Calculated properties

O at the (11-24)[1-100] symmetric tilt grain boundary in hcp Ru, interstitial, 3.1 solute atoms per nm² by LAK + Landauer transport (remark: the same calculation in r2SCAN missed its lab check on pure metals' clean boundaries; may not be converged) => added area-specific resistance vs. the undoped boundary -0.139 fΩ m², area-normalized resistance 0.610 fΩ m², mean probability of electron backscattering at the interface 51.9 %, ballistic Landauer conductance per unit area 0.8503 ×10¹⁵ S/m²
C at the Σ5 (210)[001] symmetric tilt grain boundary in fcc Cu, interstitial, 3.5 solute atoms per nm² by r2SCAN + Landauer transport (remark: this method missed its lab check on pure metals' clean boundaries) => added area-specific resistance vs. the undoped boundary 0.264 fΩ m², area-normalized resistance 0.406 fΩ m², mean probability of electron backscattering at the interface 32.0 %, ballistic Landauer conductance per unit area 0.7874 ×10¹⁵ S/m²